Within Boltzmann equation in r2SCAN, with O's mass set to 64, Y₂O₂(O₂) [C2/m] (temperature: 300, mass of: O, mass: 64.0) is found to have a directionally averaged κL at 300 K from the r2SCAN phonon BTE with one element's mass altered of 12.47 W/(m·K), a largest eigenvalue of κ_lat (r2SCAN, phonon BTE, T = 300 K, one element's mass altered) of 13.69 W/(m·K), a r2SCAN BTE phonon thermal conductivity κph in the direction of poorest heat conduction at 300 K, with one element assigned a different mass of 11.68 W/(m·K), a ratio of κph along the most conductive direction to that along the least conductive at 300 K with one element assigned a different mass (Boltzmann transport, r²SCAN meta-GGA) of 1.17, a κ_lat (avg., isotopically pure, 300 K, r2SCAN-BTE, mass of one element modified) of 12.49 W/(m·K) and a mean relative phonon linewidth at 300 K (BTE, r2SCAN, one element's mass changed) of 1.02 %.
AgCuZnSiTe₄ [I4̄] (temperature: 300, mass of: Ag, mass: 197.0) was studied in Boltzmann equation in r2SCAN+rVV10, with Ag's mass set to 197, where its directionally averaged κL at 300 K from the r2SCAN phonon BTE with one element's mass altered equals 2.05 W/(m·K), its largest eigenvalue of κ_lat (r2SCAN, phonon BTE, T = 300 K, one element's mass altered) equals 2.22 W/(m·K), its r2SCAN BTE phonon thermal conductivity κph in the direction of poorest heat conduction at 300 K, with one element assigned a different mass equals 1.71 W/(m·K), its ratio of κph along the most conductive direction to that along the least conductive at 300 K with one element assigned a different mass (Boltzmann transport, r²SCAN meta-GGA) equals 1.30, its κ_lat (avg., isotopically pure, 300 K, r2SCAN-BTE, mass of one element modified) equals 2.08 W/(m·K) and its mean relative phonon linewidth at 300 K (BTE, r2SCAN, one element's mass changed) equals 2.08 %.
GaSn₂Sb [I4̄2d] (temperature: 300, mass of: Ga, mass: 114.8) was studied in Boltzmann equation in r2SCAN+rVV10, with Ga's mass set to 114.8 (remark: without scattering by electrons; metallic, and in good metals electrons carry most of the heat; the lattice part leaves out scattering by electrons, so may be too high), where its directionally averaged κL at 300 K from the r2SCAN phonon BTE with one element's mass altered equals 12.06 W/(m·K), its largest eigenvalue of κ_lat (r2SCAN, phonon BTE, T = 300 K, one element's mass altered) equals 12.36 W/(m·K), its r2SCAN BTE phonon thermal conductivity κph in the direction of poorest heat conduction at 300 K, with one element assigned a different mass equals 11.47 W/(m·K), its ratio of κph along the most conductive direction to that along the least conductive at 300 K with one element assigned a different mass (Boltzmann transport, r²SCAN meta-GGA) equals 1.08, its κ_lat (avg., isotopically pure, 300 K, r2SCAN-BTE, mass of one element modified) equals 12.34 W/(m·K) and its a-axis lattice thermal conductivity κ_lat at 300 K with mass substitution on one element (r2SCAN, phonon BTE) equals 12.36 W/(m·K).
Within Boltzmann equation in r2SCAN, with Sr's mass set to 40.1, Sr3Ga2P4 [C2/c] (temperature: 300, mass of: Sr, mass: 40.1) is found to have a directionally averaged κL at 300 K from the r2SCAN phonon BTE with one element's mass altered of 2.82 W/(m·K), a largest eigenvalue of κ_lat (r2SCAN, phonon BTE, T = 300 K, one element's mass altered) of 3.06 W/(m·K), a r2SCAN BTE phonon thermal conductivity κph in the direction of poorest heat conduction at 300 K, with one element assigned a different mass of 2.35 W/(m·K), a ratio of κph along the most conductive direction to that along the least conductive at 300 K with one element assigned a different mass (Boltzmann transport, r²SCAN meta-GGA) of 1.30, a κ_lat (avg., isotopically pure, 300 K, r2SCAN-BTE, mass of one element modified) of 2.83 W/(m·K) and a mean relative phonon linewidth at 300 K (BTE, r2SCAN, one element's mass changed) of 1.73 %.
antiperovskite Na₃OI (temperature: 300, mass of: I, mass: 79.9) was studied in Boltzmann equation in r2SCAN, with I's mass set to 79.9, where its directionally averaged κL at 300 K from the r2SCAN phonon BTE with one element's mass altered equals 2.76 W/(m·K), its largest eigenvalue of κ_lat (r2SCAN, phonon BTE, T = 300 K, one element's mass altered) equals 2.76 W/(m·K), its r2SCAN BTE phonon thermal conductivity κph in the direction of poorest heat conduction at 300 K, with one element assigned a different mass equals 2.76 W/(m·K), its ratio of κph along the most conductive direction to that along the least conductive at 300 K with one element assigned a different mass (Boltzmann transport, r²SCAN meta-GGA) equals 1.00, its κ_lat (avg., isotopically pure, 300 K, r2SCAN-BTE, mass of one element modified) equals 2.76 W/(m·K) and its mean relative phonon linewidth at 300 K (BTE, r2SCAN, one element's mass changed) equals 3.25 %.
RuSn [P2₁3] (temperature: 300, grain: 50, mass of: Sn, mass: 72.6) was studied in Boltzmann equation in r2SCAN, with Sn's mass set to 72.6, where its directionally averaged κL at 300 K from the r2SCAN phonon BTE with one element's mass altered equals 5.40 W/(m·K), its largest eigenvalue of κ_lat (r2SCAN, phonon BTE, T = 300 K, one element's mass altered) equals 5.40 W/(m·K), its r2SCAN BTE phonon thermal conductivity κph in the direction of poorest heat conduction at 300 K, with one element assigned a different mass equals 5.40 W/(m·K), its ratio of κph along the most conductive direction to that along the least conductive at 300 K with one element assigned a different mass (Boltzmann transport, r²SCAN meta-GGA) equals 1.00, its κ_lat (avg., isotopically pure, 300 K, r2SCAN-BTE, mass of one element modified) equals 5.55 W/(m·K) and its mean relative phonon linewidth at 300 K (BTE, r2SCAN, one element's mass changed) equals 1.02 %.
ordered Ge₀.₂₅Si₀.₇₅ [P4̄m2] (temperature: 300, mass of: Ge, mass: 28.1) was studied in Boltzmann equation in r2SCAN, with Ge's mass set to 28.1, where its directionally averaged κL at 300 K from the r2SCAN phonon BTE with one element's mass altered equals 140.53 W/(m·K), its largest eigenvalue of κ_lat (r2SCAN, phonon BTE, T = 300 K, one element's mass altered) equals 142.81 W/(m·K), its r2SCAN BTE phonon thermal conductivity κph in the direction of poorest heat conduction at 300 K, with one element assigned a different mass equals 135.97 W/(m·K), its ratio of κph along the most conductive direction to that along the least conductive at 300 K with one element assigned a different mass (Boltzmann transport, r²SCAN meta-GGA) equals 1.05, its κ_lat (avg., isotopically pure, 300 K, r2SCAN-BTE, mass of one element modified) equals 152.94 W/(m·K) and its mean relative phonon linewidth at 300 K (BTE, r2SCAN, one element's mass changed) equals 0.30 %.
ordered MgTe₀.₅Se₀.₅ [R3m] (temperature: 300, mass of: Mg, mass: 112.4) was studied in Boltzmann equation in r2SCAN+rVV10, with Mg's mass set to 112.4, where its directionally averaged κL at 300 K from the r2SCAN phonon BTE with one element's mass altered equals 7.22 W/(m·K), its largest eigenvalue of κ_lat (r2SCAN, phonon BTE, T = 300 K, one element's mass altered) equals 7.49 W/(m·K), its r2SCAN BTE phonon thermal conductivity κph in the direction of poorest heat conduction at 300 K, with one element assigned a different mass equals 6.67 W/(m·K), its ratio of κph along the most conductive direction to that along the least conductive at 300 K with one element assigned a different mass (Boltzmann transport, r²SCAN meta-GGA) equals 1.12, its κ_lat (avg., isotopically pure, 300 K, r2SCAN-BTE, mass of one element modified) equals 7.53 W/(m·K) and its mean relative phonon linewidth at 300 K (BTE, r2SCAN, one element's mass changed) equals 1.28 %.
Within Boltzmann equation in r2SCAN+rVV10, with Cl's mass set to 79.9, Sr₂PCl [R3̄m] (temperature: 300, mass of: Cl, mass: 79.9) is found to have a directionally averaged κL at 300 K from the r2SCAN phonon BTE with one element's mass altered of 1.88 W/(m·K), a largest eigenvalue of κ_lat (r2SCAN, phonon BTE, T = 300 K, one element's mass altered) of 2.09 W/(m·K), a r2SCAN BTE phonon thermal conductivity κph in the direction of poorest heat conduction at 300 K, with one element assigned a different mass of 1.46 W/(m·K), a ratio of κph along the most conductive direction to that along the least conductive at 300 K with one element assigned a different mass (Boltzmann transport, r²SCAN meta-GGA) of 1.43, a κ_lat (avg., isotopically pure, 300 K, r2SCAN-BTE, mass of one element modified) of 1.90 W/(m·K) and a mean relative phonon linewidth at 300 K (BTE, r2SCAN, one element's mass changed) of 2.46 %.
Within Boltzmann equation in r2SCAN+rVV10, with Zn's mass set to 200.6, ordered Hg₀.₇₅Zn₀.₂₅S [P4̄3m] (temperature: 300, mass of: Zn, mass: 200.6) is found to have a directionally averaged κL at 300 K from the r2SCAN phonon BTE with one element's mass altered of 0.74 W/(m·K), a largest eigenvalue of κ_lat (r2SCAN, phonon BTE, T = 300 K, one element's mass altered) of 0.74 W/(m·K), a r2SCAN BTE phonon thermal conductivity κph in the direction of poorest heat conduction at 300 K, with one element assigned a different mass of 0.74 W/(m·K), a ratio of κph along the most conductive direction to that along the least conductive at 300 K with one element assigned a different mass (Boltzmann transport, r²SCAN meta-GGA) of 1.00, a κ_lat (avg., isotopically pure, 300 K, r2SCAN-BTE, mass of one element modified) of 0.74 W/(m·K) and a mean relative phonon linewidth at 300 K (BTE, r2SCAN, one element's mass changed) of 6.98 %.
Within Boltzmann equation in r2SCAN, with La's mass set to 40, La2MgTiO6 [P21/c] (temperature: 300, grain: 20, mass of: La, mass: 40.0) is found to have a directionally averaged κL at 300 K from the r2SCAN phonon BTE with one element's mass altered of 5.74 W/(m·K), a largest eigenvalue of κ_lat (r2SCAN, phonon BTE, T = 300 K, one element's mass altered) of 6.35 W/(m·K), a r2SCAN BTE phonon thermal conductivity κph in the direction of poorest heat conduction at 300 K, with one element assigned a different mass of 5.27 W/(m·K), a ratio of κph along the most conductive direction to that along the least conductive at 300 K with one element assigned a different mass (Boltzmann transport, r²SCAN meta-GGA) of 1.20, a κ_lat (avg., isotopically pure, 300 K, r2SCAN-BTE, mass of one element modified) of 5.75 W/(m·K) and a mean relative phonon linewidth at 300 K (BTE, r2SCAN, one element's mass changed) of 2.30 %.
Within Boltzmann equation in r2SCAN, with Ca's mass set to 300, monticellite (CaMgSiO4) [Pnma] (temperature: 300, mass of: Ca, mass: 300.0) is found to have a directionally averaged κL at 300 K from the r2SCAN phonon BTE with one element's mass altered of 4.49 W/(m·K), a largest eigenvalue of κ_lat (r2SCAN, phonon BTE, T = 300 K, one element's mass altered) of 5.28 W/(m·K), a r2SCAN BTE phonon thermal conductivity κph in the direction of poorest heat conduction at 300 K, with one element assigned a different mass of 3.18 W/(m·K), a ratio of κph along the most conductive direction to that along the least conductive at 300 K with one element assigned a different mass (Boltzmann transport, r²SCAN meta-GGA) of 1.66, a κ_lat (avg., isotopically pure, 300 K, r2SCAN-BTE, mass of one element modified) of 4.67 W/(m·K) and a mean relative phonon linewidth at 300 K (BTE, r2SCAN, one element's mass changed) of 1.65 %.
Within Boltzmann equation in r2SCAN, with Bi's mass set to 88.9, monazite-type BiPO₄ [P2₁/c] (temperature: 300, mass of: Bi, mass: 88.9) is found to have a directionally averaged κL at 300 K from the r2SCAN phonon BTE with one element's mass altered of 1.70 W/(m·K), a largest eigenvalue of κ_lat (r2SCAN, phonon BTE, T = 300 K, one element's mass altered) of 2.06 W/(m·K), a r2SCAN BTE phonon thermal conductivity κph in the direction of poorest heat conduction at 300 K, with one element assigned a different mass of 1.46 W/(m·K), a ratio of κph along the most conductive direction to that along the least conductive at 300 K with one element assigned a different mass (Boltzmann transport, r²SCAN meta-GGA) of 1.41, a κ_lat (avg., isotopically pure, 300 K, r2SCAN-BTE, mass of one element modified) of 1.70 W/(m·K) and a mean relative phonon linewidth at 300 K (BTE, r2SCAN, one element's mass changed) of 4.66 %.
MgCd4S5 [I-4] (temperature: 300, mass of: Mg, mass: 112.4) was studied in Boltzmann equation in r2SCAN+rVV10, with Mg's mass set to 112.4, where its directionally averaged κL at 300 K from the r2SCAN phonon BTE with one element's mass altered equals 10.26 W/(m·K), its largest eigenvalue of κ_lat (r2SCAN, phonon BTE, T = 300 K, one element's mass altered) equals 10.93 W/(m·K), its r2SCAN BTE phonon thermal conductivity κph in the direction of poorest heat conduction at 300 K, with one element assigned a different mass equals 8.91 W/(m·K), its ratio of κph along the most conductive direction to that along the least conductive at 300 K with one element assigned a different mass (Boltzmann transport, r²SCAN meta-GGA) equals 1.23, its κ_lat (avg., isotopically pure, 300 K, r2SCAN-BTE, mass of one element modified) equals 10.64 W/(m·K) and its mean relative phonon linewidth at 300 K (BTE, r2SCAN, one element's mass changed) equals 0.81 %.
HgBeTe2 [I-42d] (temperature: 300, mass of: Hg, mass: 112.4) was studied in Boltzmann equation in r2SCAN+rVV10, with Hg's mass set to 112.4, where its directionally averaged κL at 300 K from the r2SCAN phonon BTE with one element's mass altered equals 2.46 W/(m·K), its largest eigenvalue of κ_lat (r2SCAN, phonon BTE, T = 300 K, one element's mass altered) equals 2.60 W/(m·K), its r2SCAN BTE phonon thermal conductivity κph in the direction of poorest heat conduction at 300 K, with one element assigned a different mass equals 2.20 W/(m·K), its ratio of κph along the most conductive direction to that along the least conductive at 300 K with one element assigned a different mass (Boltzmann transport, r²SCAN meta-GGA) equals 1.18, its κ_lat (avg., isotopically pure, 300 K, r2SCAN-BTE, mass of one element modified) equals 2.48 W/(m·K) and its mean relative phonon linewidth at 300 K (BTE, r2SCAN, one element's mass changed) equals 1.99 %.
Within Boltzmann equation in r2SCAN, with Si's mass set to 72.6, Al₂SiO₄F₂ [Pnma] (temperature: 300, mass of: Si, mass: 72.6) is found to have a directionally averaged κL at 300 K from the r2SCAN phonon BTE with one element's mass altered of 25.44 W/(m·K), a largest eigenvalue of κ_lat (r2SCAN, phonon BTE, T = 300 K, one element's mass altered) of 26.78 W/(m·K), a r2SCAN BTE phonon thermal conductivity κph in the direction of poorest heat conduction at 300 K, with one element assigned a different mass of 23.21 W/(m·K), a ratio of κph along the most conductive direction to that along the least conductive at 300 K with one element assigned a different mass (Boltzmann transport, r²SCAN meta-GGA) of 1.15, a κ_lat (avg., isotopically pure, 300 K, r2SCAN-BTE, mass of one element modified) of 25.66 W/(m·K) and a mean relative phonon linewidth at 300 K (BTE, r2SCAN, one element's mass changed) of 0.68 %.
Within Boltzmann equation in r2SCAN, with Sr's mass set to 22, SrY₂O₄ [Pnma] (temperature: 300, mass of: Sr, mass: 22.0) is found to have a directionally averaged κL at 300 K from the r2SCAN phonon BTE with one element's mass altered of 5.02 W/(m·K), a largest eigenvalue of κ_lat (r2SCAN, phonon BTE, T = 300 K, one element's mass altered) of 8.81 W/(m·K), a r2SCAN BTE phonon thermal conductivity κph in the direction of poorest heat conduction at 300 K, with one element assigned a different mass of 3.10 W/(m·K), a ratio of κph along the most conductive direction to that along the least conductive at 300 K with one element assigned a different mass (Boltzmann transport, r²SCAN meta-GGA) of 2.84, a κ_lat (avg., isotopically pure, 300 K, r2SCAN-BTE, mass of one element modified) of 5.03 W/(m·K) and a mean relative phonon linewidth at 300 K (BTE, r2SCAN, one element's mass changed) of 2.38 %.
Mg2GeO4 [Fd-3m] (temperature: 300, grain: 50, mass of: Ge, mass: 28.1) was studied in Boltzmann equation in r2SCAN, with Ge's mass set to 28.1, where its directionally averaged κL at 300 K from the r2SCAN phonon BTE with one element's mass altered equals 42.45 W/(m·K), its largest eigenvalue of κ_lat (r2SCAN, phonon BTE, T = 300 K, one element's mass altered) equals 42.45 W/(m·K), its r2SCAN BTE phonon thermal conductivity κph in the direction of poorest heat conduction at 300 K, with one element assigned a different mass equals 42.45 W/(m·K), its ratio of κph along the most conductive direction to that along the least conductive at 300 K with one element assigned a different mass (Boltzmann transport, r²SCAN meta-GGA) equals 1.00, its κ_lat (avg., isotopically pure, 300 K, r2SCAN-BTE, mass of one element modified) equals 44.44 W/(m·K) and its mean relative phonon linewidth at 300 K (BTE, r2SCAN, one element's mass changed) equals 0.71 %.
BaSiTeO₆ [P312] (temperature: 300, mass of: Ba, mass: 40.0) was studied in Boltzmann equation in r2SCAN, with Ba's mass set to 40, where its directionally averaged κL at 300 K from the r2SCAN phonon BTE with one element's mass altered equals 11.08 W/(m·K), its largest eigenvalue of κ_lat (r2SCAN, phonon BTE, T = 300 K, one element's mass altered) equals 13.94 W/(m·K), its r2SCAN BTE phonon thermal conductivity κph in the direction of poorest heat conduction at 300 K, with one element assigned a different mass equals 5.37 W/(m·K), its ratio of κph along the most conductive direction to that along the least conductive at 300 K with one element assigned a different mass (Boltzmann transport, r²SCAN meta-GGA) equals 2.59, its κ_lat (avg., isotopically pure, 300 K, r2SCAN-BTE, mass of one element modified) equals 11.22 W/(m·K) and its mean relative phonon linewidth at 300 K (BTE, r2SCAN, one element's mass changed) equals 1.10 %.
Within Boltzmann equation in r2SCAN+rVV10, with S's mass set to 127.6, Ga₄SnSb₂S [I4̄2m] (temperature: 300, mass of: S, mass: 127.6) is found to have a directionally averaged κL at 300 K from the r2SCAN phonon BTE with one element's mass altered of 11.20 W/(m·K), a largest eigenvalue of κ_lat (r2SCAN, phonon BTE, T = 300 K, one element's mass altered) of 11.79 W/(m·K), a r2SCAN BTE phonon thermal conductivity κph in the direction of poorest heat conduction at 300 K, with one element assigned a different mass of 10.02 W/(m·K), a ratio of κph along the most conductive direction to that along the least conductive at 300 K with one element assigned a different mass (Boltzmann transport, r²SCAN meta-GGA) of 1.18, a κ_lat (avg., isotopically pure, 300 K, r2SCAN-BTE, mass of one element modified) of 11.33 W/(m·K) and a mean relative phonon linewidth at 300 K (BTE, r2SCAN, one element's mass changed) of 1.11 %.
Within Boltzmann equation in r2SCAN, with Al's mass set to 142.4, Sr₃Al₃N₅ [P1̄] (temperature: 300, mass of: Al, mass: 142.4) is found to have a directionally averaged κL at 300 K from the r2SCAN phonon BTE with one element's mass altered of 5.67 W/(m·K), a largest eigenvalue of κ_lat (r2SCAN, phonon BTE, T = 300 K, one element's mass altered) of 6.77 W/(m·K), a r2SCAN BTE phonon thermal conductivity κph in the direction of poorest heat conduction at 300 K, with one element assigned a different mass of 4.99 W/(m·K), a ratio of κph along the most conductive direction to that along the least conductive at 300 K with one element assigned a different mass (Boltzmann transport, r²SCAN meta-GGA) of 1.36, a κ_lat (avg., isotopically pure, 300 K, r2SCAN-BTE, mass of one element modified) of 5.68 W/(m·K) and a mean relative phonon linewidth at 300 K (BTE, r2SCAN, one element's mass changed) of 1.33 %.
ottemannite Sn2S3 [Pnma] (temperature: 300, mass of: S, mass: 44.9) was studied in Boltzmann equation in r2SCAN+rVV10, with S's mass set to 44.9, where its directionally averaged κL at 300 K from the r2SCAN phonon BTE with one element's mass altered equals 2.04 W/(m·K), its largest eigenvalue of κ_lat (r2SCAN, phonon BTE, T = 300 K, one element's mass altered) equals 4.44 W/(m·K), its r2SCAN BTE phonon thermal conductivity κph in the direction of poorest heat conduction at 300 K, with one element assigned a different mass equals 0.73 W/(m·K), its ratio of κph along the most conductive direction to that along the least conductive at 300 K with one element assigned a different mass (Boltzmann transport, r²SCAN meta-GGA) equals 6.10, its κ_lat (avg., isotopically pure, 300 K, r2SCAN-BTE, mass of one element modified) equals 2.08 W/(m·K) and its mean relative phonon linewidth at 300 K (BTE, r2SCAN, one element's mass changed) equals 2.22 %.
spinel MgRh₂O₄ [Fd3̄m] (temperature: 300, mass of: Rh, mass: 24.3) was studied in Boltzmann equation in r2SCAN, with Rh's mass set to 24.3, where its directionally averaged κL at 300 K from the r2SCAN phonon BTE with one element's mass altered equals 54.61 W/(m·K), its largest eigenvalue of κ_lat (r2SCAN, phonon BTE, T = 300 K, one element's mass altered) equals 54.61 W/(m·K), its r2SCAN BTE phonon thermal conductivity κph in the direction of poorest heat conduction at 300 K, with one element assigned a different mass equals 54.61 W/(m·K), its ratio of κph along the most conductive direction to that along the least conductive at 300 K with one element assigned a different mass (Boltzmann transport, r²SCAN meta-GGA) equals 1.00, its κ_lat (avg., isotopically pure, 300 K, r2SCAN-BTE, mass of one element modified) equals 55.61 W/(m·K) and its mean relative phonon linewidth at 300 K (BTE, r2SCAN, one element's mass changed) equals 0.47 %.
Within Boltzmann equation in r2SCAN+rVV10, with Hg's mass set to 111.3, ordered Mg₀.₅Hg₀.₅Te [I4̄2d] (temperature: 300, mass of: Hg, mass: 111.3) is found to have a directionally averaged κL at 300 K from the r2SCAN phonon BTE with one element's mass altered of 0.97 W/(m·K), a largest eigenvalue of κ_lat (r2SCAN, phonon BTE, T = 300 K, one element's mass altered) of 0.98 W/(m·K), a r2SCAN BTE phonon thermal conductivity κph in the direction of poorest heat conduction at 300 K, with one element assigned a different mass of 0.96 W/(m·K), a ratio of κph along the most conductive direction to that along the least conductive at 300 K with one element assigned a different mass (Boltzmann transport, r²SCAN meta-GGA) of 1.03, a κ_lat (avg., isotopically pure, 300 K, r2SCAN-BTE, mass of one element modified) of 0.98 W/(m·K) and a mean relative phonon linewidth at 300 K (BTE, r2SCAN, one element's mass changed) of 3.99 %.
Within Boltzmann equation in r2SCAN+rVV10, with Rb's mass set to 300, RbBiO2 [C2/c] (temperature: 300, mass of: Rb, mass: 300.0) is found to have a directionally averaged κL at 300 K from the r2SCAN phonon BTE with one element's mass altered of 2.16 W/(m·K), a largest eigenvalue of κ_lat (r2SCAN, phonon BTE, T = 300 K, one element's mass altered) of 3.13 W/(m·K), a r2SCAN BTE phonon thermal conductivity κph in the direction of poorest heat conduction at 300 K, with one element assigned a different mass of 1.25 W/(m·K), a ratio of κph along the most conductive direction to that along the least conductive at 300 K with one element assigned a different mass (Boltzmann transport, r²SCAN meta-GGA) of 2.51, a κ_lat (avg., isotopically pure, 300 K, r2SCAN-BTE, mass of one element modified) of 2.17 W/(m·K) and a mean relative phonon linewidth at 300 K (BTE, r2SCAN, one element's mass changed) of 3.32 %.
Within Boltzmann equation in r2SCAN, with Al's mass set to 10.8, Cu2GaAlS4 [I-4] (temperature: 300, mass of: Al, mass: 10.8) is found to have a directionally averaged κL at 300 K from the r2SCAN phonon BTE with one element's mass altered of 7.26 W/(m·K), a largest eigenvalue of κ_lat (r2SCAN, phonon BTE, T = 300 K, one element's mass altered) of 7.37 W/(m·K), a r2SCAN BTE phonon thermal conductivity κph in the direction of poorest heat conduction at 300 K, with one element assigned a different mass of 7.05 W/(m·K), a ratio of κph along the most conductive direction to that along the least conductive at 300 K with one element assigned a different mass (Boltzmann transport, r²SCAN meta-GGA) of 1.05, a κ_lat (avg., isotopically pure, 300 K, r2SCAN-BTE, mass of one element modified) of 7.29 W/(m·K) and a mean relative phonon linewidth at 300 K (BTE, r2SCAN, one element's mass changed) of 2.20 %.
Within Boltzmann equation in r2SCAN, with Sc's mass set to 88.9, half-Heusler ScPtSb (temperature: 300, mass of: Sc, mass: 88.9) is found to have a directionally averaged κL at 300 K from the r2SCAN phonon BTE with one element's mass altered of 12.46 W/(m·K), a largest eigenvalue of κ_lat (r2SCAN, phonon BTE, T = 300 K, one element's mass altered) of 12.46 W/(m·K), a r2SCAN BTE phonon thermal conductivity κph in the direction of poorest heat conduction at 300 K, with one element assigned a different mass of 12.46 W/(m·K), a ratio of κph along the most conductive direction to that along the least conductive at 300 K with one element assigned a different mass (Boltzmann transport, r²SCAN meta-GGA) of 1.00, a κ_lat (avg., isotopically pure, 300 K, r2SCAN-BTE, mass of one element modified) of 12.58 W/(m·K) and a mean relative phonon linewidth at 300 K (BTE, r2SCAN, one element's mass changed) of 0.41 %.
Cu₂ZnSiTe₂S₂ [Fmm2] (temperature: 300, mass of: Te, mass: 32.1) was studied in Boltzmann equation in r2SCAN, with Te's mass set to 32.1, where its directionally averaged κL at 300 K from the r2SCAN phonon BTE with one element's mass altered equals 4.49 W/(m·K), its largest eigenvalue of κ_lat (r2SCAN, phonon BTE, T = 300 K, one element's mass altered) equals 4.69 W/(m·K), its r2SCAN BTE phonon thermal conductivity κph in the direction of poorest heat conduction at 300 K, with one element assigned a different mass equals 4.30 W/(m·K), its ratio of κph along the most conductive direction to that along the least conductive at 300 K with one element assigned a different mass (Boltzmann transport, r²SCAN meta-GGA) equals 1.09, its κ_lat (avg., isotopically pure, 300 K, r2SCAN-BTE, mass of one element modified) equals 4.54 W/(m·K) and its mean relative phonon linewidth at 300 K (BTE, r2SCAN, one element's mass changed) equals 3.61 %.
Within Boltzmann equation in r2SCAN, with Cu's mass set to 107.9, Cu2GaAlTe4 [I-4] (temperature: 300, mass of: Cu, mass: 107.9) is found to have a directionally averaged κL at 300 K from the r2SCAN phonon BTE with one element's mass altered of 6.31 W/(m·K), a largest eigenvalue of κ_lat (r2SCAN, phonon BTE, T = 300 K, one element's mass altered) of 6.44 W/(m·K), a r2SCAN BTE phonon thermal conductivity κph in the direction of poorest heat conduction at 300 K, with one element assigned a different mass of 6.25 W/(m·K), a ratio of κph along the most conductive direction to that along the least conductive at 300 K with one element assigned a different mass (Boltzmann transport, r²SCAN meta-GGA) of 1.03, a κ_lat (avg., isotopically pure, 300 K, r2SCAN-BTE, mass of one element modified) of 6.38 W/(m·K) and a mean relative phonon linewidth at 300 K (BTE, r2SCAN, one element's mass changed) of 1.20 %.
La₂SnTe [I4₁/amd] (temperature: 300, mass of: Te, mass: 300.0) was studied in Boltzmann equation in r2SCAN, with Te's mass set to 300 (remark: without scattering by electrons; metallic, and in good metals electrons carry most of the heat; the lattice part leaves out scattering by electrons, so may be too high), where its directionally averaged κL at 300 K from the r2SCAN phonon BTE with one element's mass altered equals 9.51 W/(m·K), its largest eigenvalue of κ_lat (r2SCAN, phonon BTE, T = 300 K, one element's mass altered) equals 11.32 W/(m·K), its r2SCAN BTE phonon thermal conductivity κph in the direction of poorest heat conduction at 300 K, with one element assigned a different mass equals 5.89 W/(m·K), its ratio of κph along the most conductive direction to that along the least conductive at 300 K with one element assigned a different mass (Boltzmann transport, r²SCAN meta-GGA) equals 1.92, its κ_lat (avg., isotopically pure, 300 K, r2SCAN-BTE, mass of one element modified) equals 9.97 W/(m·K) and its a-axis lattice thermal conductivity κ_lat at 300 K with mass substitution on one element (r2SCAN, phonon BTE) equals 11.32 W/(m·K).
MgZn₂S₃ [Cmc2₁] (temperature: 300, mass of: Mg, mass: 65.4) was studied in Boltzmann equation in r2SCAN, with Mg's mass set to 65.4, where its directionally averaged κL at 300 K from the r2SCAN phonon BTE with one element's mass altered equals 24.54 W/(m·K), its largest eigenvalue of κ_lat (r2SCAN, phonon BTE, T = 300 K, one element's mass altered) equals 25.30 W/(m·K), its r2SCAN BTE phonon thermal conductivity κph in the direction of poorest heat conduction at 300 K, with one element assigned a different mass equals 24.06 W/(m·K), its ratio of κph along the most conductive direction to that along the least conductive at 300 K with one element assigned a different mass (Boltzmann transport, r²SCAN meta-GGA) equals 1.05, its κ_lat (avg., isotopically pure, 300 K, r2SCAN-BTE, mass of one element modified) equals 26.29 W/(m·K) and its mean relative phonon linewidth at 300 K (BTE, r2SCAN, one element's mass changed) equals 1.65 %.
Within Boltzmann equation in r2SCAN, with Ge's mass set to 28, orthorhombic MgGeN₂ [Pna2₁] (temperature: 300, mass of: Ge, mass: 28.0) is found to have a directionally averaged κL at 300 K from the r2SCAN phonon BTE with one element's mass altered of 77.18 W/(m·K), a largest eigenvalue of κ_lat (r2SCAN, phonon BTE, T = 300 K, one element's mass altered) of 78.39 W/(m·K), a r2SCAN BTE phonon thermal conductivity κph in the direction of poorest heat conduction at 300 K, with one element assigned a different mass of 76.49 W/(m·K), a ratio of κph along the most conductive direction to that along the least conductive at 300 K with one element assigned a different mass (Boltzmann transport, r²SCAN meta-GGA) of 1.02, a κ_lat (avg., isotopically pure, 300 K, r2SCAN-BTE, mass of one element modified) of 83.25 W/(m·K) and a mean relative phonon linewidth at 300 K (BTE, r2SCAN, one element's mass changed) of 0.40 %.